Simulation summary

low-density amorphous InGaZnO4 (5.24 g/cm³), Zn atom (with a share of the trapped electrons; neighbours O at 1.98, 1.99 and 2.02 Å; nearest metal In at 2.66 Å; 4.3 Å from the defect) at interstitial H (charge -1; as a hydroxyl; nearest metals Ga at 2.5 Å, In at 2.6 Å, In at 2.9 Å, Ga at 2.9 Å and In at 3.0 Å) by r2SCAN meta-GGA (remark: not checked against measurements; a learned potential made the glass; metals trap two of the electrons, and in HSE06 such forms are almost never as stable as charge +1; includes a lasting rearrangement of the glass; without the cell's charged background, about 0.2 eV higher per unit of positive charge; with the core hole its sign may differ) -> initial-state contribution to the Zn 1s binding energy shift from the average over Zn atoms in the defect-free film 0.72 eV, Zn 1s binding energy shift in the initial-state approximation, relative to the same atom without the defect 0.50 eV